DFT results

| Crystal | Space group | System | Functional | Remark | Result |
|---|---|---|---|---|---|
| Si (elemental silicon) | Fd-3m, No. 227 | H interstitial at the perfect screw (0°) dislocation, Burgers vector 1/2⟨110⟩, line along ⟨110⟩, core structure: glide set, reconstructed with a double period, one defect per 15.4 Å of line | dielectric-dependent r2SCAN hybrid on r2SCAN geometries | the same calculation in r2SCAN missed its lab check | E_b to the dislocation (q = +1, E_b > 0 attractive) 0.81 eV |
| GaAs (gallium monoarsenide) | F-43m, No. 216 | substitutional Bi on the As site at the Ga-core 90° Shockley partial, Burgers vector 1/6⟨112⟩, line along ⟨110⟩, glide plane (111), core structure: glide set, with the double-period reconstruction, one defect per 16.0 Å of line | HSE06 on r2SCAN geometries | the same calculation in r2SCAN missed its lab check in Si | defect–dislocation binding energy at E_F = E_V + 0.45 eV, positive for attraction 0.79 eV; defect–dislocation binding energy at E_F = E_V + 1.19 eV, positive for attraction 0.58 eV |
| SiC (carborundum) | P6₃mc, No. 186 | interstitial Si at the core of the basal 30° Shockley partial dislocation with C core atoms, 4H polytype, Burgers vector 1/3⟨1-100⟩, line along ⟨11-20⟩, glide plane (0001), core structure: glide set, with its core atoms paired along the line, one defect per 12.3 Å of line | r2SCAN meta-GGA | this method missed its lab check in Si; the core shifts or is rebuilt, so it depends on the defects' spacing | defect–dislocation binding energy at midgap E_F, q = 0 at the core and q = +2 in the bulk, positive for attraction 6.22 eV; E_b to the dislocation (q = +2, E_b > 0 attractive) 5.54 eV; E_b to the dislocation (q = +1, E_b > 0 attractive) 6.88 eV; E_b to the dislocation (q = 0, E_b > 0 attractive) 7.22 eV |
| Cu (copper) | Fm-3m, No. 225 | antimony replacing copper at the pure edge (1/2)⟨110⟩ dislocation, b = 1/2⟨110⟩, line direction ⟨112⟩, slip plane (111), defect spacing of 8.7 Å along the line | DFT (PBEsol) | the same calculation in r2SCAN missed its lab check | E_b to the dislocation, positive if attractive 0.49 eV |
| GaN | P63mc | interstitial F at the threading screw (c-type) dislocation, Burgers vector [0001], line along [0001], lowest core structure found, one defect per 10.4 Å of line | r2SCAN meta-GGA | this method missed its lab check in Si; the core shifts or is rebuilt, so it depends on the defects' spacing | defect–dislocation binding energy at midgap E_F, q = +1 at the core and q = -1 in the bulk, positive for attraction 2.72 eV; E_b to the dislocation (q = +1, E_b > 0 attractive) 4.86 eV; E_b to the dislocation (q = 0, E_b > 0 attractive) 3.27 eV; E_b to the dislocation (q = -1, E_b > 0 attractive) 1.77 eV |
| Mo (molybdenum) | Im-3m, No. 229 | Ti solute substituting for Mo at the 71° mixed dislocation with Burgers vector 1/2⟨111⟩, b = 1/2⟨111⟩, line direction ⟨111⟩, slip plane (110), defect spacing of 8.1 Å along the line | RPBE on PBEsol geometries | the same calculation in r2SCAN missed its lab check in other metals; only the best place tried, as it's hardly bound or is repelled | E_b to the dislocation, positive if attractive 0.02 eV |